| Crystal | Case | Theory | Remark | Result |
|---|---|---|---|---|
| C_Si near the 4H-SiC(11-20)/SiO2 interface | site in the amorphous SiO2 film, 2.0 Å off interface 2, bonds to 1 carbon and 3 oxygen | DFT-HSE06 | one site in one model; its depth differs with its charge | net spin magnetic moment in charge state -1 1 μB; length of the shortest bond formed by the C atom, with O, charge state -1 1.346 Å; IAO atomic charge of C for the defect in charge state -1 0.34 e; highest Hirshfeld atomic spin density, on C, q = -1 0.49 μB |
| C on O's site with added F near the interface of amorphous SiO2 on amorphous InGaZnO4 (model 2) | 3.7 Å into the amorphous InGaZnO4 from interface 1 | DFT-HSE06 | one site in one model | net spin magnetic moment in charge state +4 1 μB; highest Hirshfeld atomic spin density, on C, q = +4 0.39 μB |
| Si on W's site beside a vacancy of S in free-standing monolayer 2H-WS2 | - | DFT-HSE06 | such sites, shapes and spins missed their lab check | net spin polarization N_↑ − N_↓ in the +1 charge state 1 μB; d(Si–S) to the nearest neighbour at q = +1 2.20 Å; Bader charge on Si (q = +1) 2.21 e; net spin polarization N_↑ − N_↓ in the 0 charge state 0.0 μB; d(Si–S) to the nearest neighbour at q = 0 2.22 Å; Bader charge on Si (q = 0) 2.26 e |
| nitrogen substituting for oxygen near the interface of amorphous Al2O3 on amorphous InGa3Zn2O8 | a-Al2O3 side, 5.2 Å from interface 1, site with 4 Al nearest neighbors | DFT-HSE06 | one site in one model | net spin magnetic moment in charge state +1 0.00 μB; length of the shortest bond formed by the N atom, with O, charge state +1 1.560 Å; IAO atomic charge of N for the defect in charge state +1 -0.64 e |